Computed values

CuSe (P42/mmc) was studied in AM05, where its calculated band gap equals 0.0 eV.